Simulation summary

When CuNiCo in P4mm is calculated with HSE06, the density of states within about 0.2 eV of the Fermi level is 0.298 states/eV per atom, the spin polarisation near the Fermi level is -30.37 % and the largest spin moment on one atom is 2.082 μB.

When In2Rb2As2O in C2/m is calculated with r2SCAN, the computed smallest direct gap is 1.248 eV.

When a (100)-oriented surface of SnCd4Se5 in I4/mmm (8.0 Å film) is calculated with EV93, the ionization potential is 4.8 eV.

When GaHgSbTe in R3m is calculated with r2SCAN, the volume is 32 Å³/atom.

When MnVHfSi2 in C2/m is calculated with HSE06, the magnetic moment is 0.7 μB/atom.

We ran PBEsol on a (010)-oriented surface of IrF4 in Fdd2 (9.5 Å film) and found that its electron affinity is 7.1 eV.

We ran PBEsol on a neutral Fe-on-Zr antisite (Fe_Zr) (14-fold site) in Ga2FeZr6 in P-62m (27-atom cell, from the pure elements) and found that its formation energy is 1.2 eV.

When Zn3Ru6V2Nb in Immm is calculated with HSE03, the computed band gap is 0.0 eV.

When As substituting for Te in KTlTe2 in I4/mcm (1 in 16) is calculated with optPBE-vdW (remark: doubtful: it includes the strain energy of another functional's geometry), the substitution energy is 1.4 eV.

We ran HSEsol on a (100)-oriented surface of CuYbAs2 in P4/nmm (7.8 Å film) and found that its work function is 4.6 eV.

When a neutral As vacancy in SrBeAsH in P3m1 (36-atom cell) is calculated with r2SCAN, the mean outward shift of the defect site's first shell of neighbours is 0.134 Å and the largest shift of a host atom is 0.149 Å.

We ran LDA on a (101)-oriented surface of Ga5AgMg4 in P4/mmm (8.9 Å film) and found that its computed band gap is 0.0 eV.

We ran HSE06 on a (010)-oriented surface of Ga2Pd5Ba in Immm (10.6 Å film) (remark: doubtful: it includes the strain energy of another functional's geometry) and found that its surface energy is 1.2 J/m2.

When the (101) surface of Ir3Ge in I4/mcm (8.8 Å film) is calculated with HSE06 (remark: doubtful: it includes the strain energy of another functional's geometry), the surface energy is 2.3 J/m2.

We ran r2SCAN on a (100)-oriented surface of Zn3BeSe4 in I-42m (11.0 Å film) and found that its electron affinity is 4.9 eV.

We ran TM on a neutral Pt vacancy (4-fold site) in LaPt6Ge3Si in P-6m2 (33-atom cell, from the pure elements) (remark: doubtful: it includes the strain energy of another functional's geometry) and found that its formation energy is 1.4 eV.

We ran r2SCAN+D3(BJ) on a Ge atom occupying a S lattice site (Ge_S) in 1T-HfS2 (12.5% Ge) and found that its lattice constant a is 3.624 Å, its lattice constant c is 5.741 Å, its mean distance from the doped site to its 3 nearest neighbours is 2.758 Å and its change in volume per atom is -2.692 %.

We ran HSE06+D3 on Sb4P2TeS3 in Cm and found that its volume is 25 Å³/atom.

When a (100)-oriented surface of Na2FrSbS4 in I-42m (3.7 Å film) is calculated with HISS, the computed smallest direct gap is 3.674 eV.

We ran PBEsol on the (100) surface of TiPdAu2 in Pmmn (9.4 Å film) and found that its surface energy is 1.5 J/m2.

When UBC in Cmcm is calculated with r2SCAN, the formation energy is -0.5 eV/atom.

We ran vdW-DF-C09 on a neutral Zr-on-Pd antisite (Zr_Pd) in Pd2Zr in I4/mmm (27-atom cell) and found that its density of states within about 0.4 eV of the Fermi level is 0.571 states/eV per atom.

We ran PBEsol on Co substituting for Rh in HfRhNi2 in P4/mmm (1 in 8) and found that its substitution energy is 0.8 eV.

We ran r2SCAN on a (010)-oriented surface of Cu4Pt2Co in Immm (7.2 Å film) and found that its mean distance to the nearest neighbour is 2.493 Å, its distance between the film's outermost nuclei is 5.592 Å and its shortest distance between two atoms is 2.423 Å.